{"formula": "(001) orthorhombic Ta3Ir4Al2Sb3 surface", "sg": "Fmm2, orthorhombic", "xc": "r²SCAN+rVV10", "remark": "may be polar", "surface energy [J/m2]": 2.18}